First-principles data

When an isolated pair of neutral Ne and Ge atoms (lowest electronic state found, relative to the separate atoms) is calculated with scalar-relativistic PBE0 (remark: not checked against measurements), the interaction energy (0.45 Å apart) is 875.3 eV, the interaction energy (0.5 Å apart) is 644.1 eV, the interaction energy (0.6 Å apart) is 372.3 eV, the interaction energy (0.7 Å apart) is 228.7 eV, the interaction energy (0.8 Å apart) is 137.8 eV and the interaction energy (0.9 Å apart) is 82.11 eV. We ran scalar-relativistic PBE0 on the isolated neutral Rb–Cd diatomic system (lowest-lying state found, measured from the free-atom dissociation limit) (remark: not checked against measurements) and found that its interaction energy (2.2 Å apart) is 3.794 eV, its interaction energy (2.4 Å apart) is 2.289 eV, its interaction energy (2.6 Å apart) is 1.330 eV, its interaction energy (2.8 Å apart) is 0.734 eV, its interaction energy (3 Å apart) is 0.366 eV and its interaction energy (3.25 Å apart) is 0.105 eV. When the isolated neutral W–Pt diatomic system (lowest-lying state found, measured from the free-atom dissociation limit) is calculated with scalar-relativistic PBE0 (remark: not checked against measurements; lacks spin-orbit coupling, which matters here), the interaction energy (1.1 Å apart) is 180.3 eV, the interaction energy (1.2 Å apart) is 109.8 eV, the interaction energy (1.3 Å apart) is 66.55 eV, the interaction energy (1.4 Å apart) is 39.76 eV, the interaction energy (1.5 Å apart) is 22.77 eV and the interaction energy (1.6 Å apart) is 12.17 eV. When the isolated neutral Be–K diatomic system (lowest-lying state found, measured from the free-atom dissociation limit) is calculated with scalar-relativistic PBE0 (remark: not checked against measurements), the interaction energy (0.3 Å apart) is 834.5 eV, the interaction energy (0.35 Å apart) is 583.7 eV, the interaction energy (0.4 Å apart) is 420.4 eV, the interaction energy (0.45 Å apart) is 312.2 eV, the interaction energy (0.5 Å apart) is 239.0 eV and the interaction energy (0.6 Å apart) is 151.6 eV. When the isolated neutral Cl–Pd diatomic system (lowest-lying state found, measured from the free-atom dissociation limit) is calculated with scalar-relativistic r²SCAN (remark: not checked against measurements), the interaction energy (0.6 Å apart) is 814.3 eV, the interaction energy (0.7 Å apart) is 492.3 eV, the interaction energy (0.8 Å apart) is 292.4 eV, the interaction energy (0.9 Å apart) is 173.6 eV, the interaction energy (1 Å apart) is 105.3 eV and the interaction energy (1.1 Å apart) is 65.27 eV. We ran scalar-relativistic LDA on the isolated neutral La–Tl diatomic system (lowest-lying state found, measured from the free-atom dissociation limit) (remark: not checked against measurements; lacks spin-orbit coupling, which matters here) and found that its interaction energy (2 Å apart) is 5.777 eV, its interaction energy (2.2 Å apart) is 1.564 eV, its interaction energy (2.4 Å apart) is -0.484 eV, its interaction energy (2.6 Å apart) is -1.453 eV and its interaction energy (2.8 Å apart) is -1.936 eV. When an isolated pair of neutral Ru and Ir atoms (lowest electronic state found, relative to the separate atoms) is calculated with scalar-relativistic LDA (remark: not checked against measurements), the interaction energy (0.4 Å apart) is 7653.1 eV, the interaction energy (0.45 Å apart) is 5306.3 eV, the interaction energy (0.5 Å apart) is 3757.2 eV, the interaction energy (0.6 Å apart) is 2031.6 eV, the interaction energy (0.7 Å apart) is 1164.5 eV and the interaction energy (0.8 Å apart) is 676.4 eV. We ran scalar-relativistic Hartree-Fock on the isolated neutral Co–I diatomic system (lowest-lying state found, measured from the free-atom dissociation limit) (remark: not checked against measurements) and found that its interaction energy (0.3 Å apart) is 8848.0 eV, its interaction energy (0.35 Å apart) is 5970.6 eV, its interaction energy (0.4 Å apart) is 4185.5 eV, its interaction energy (0.45 Å apart) is 2999.5 eV, its interaction energy (0.5 Å apart) is 2141.7 eV and its interaction energy (0.6 Å apart) is 1151.9 eV.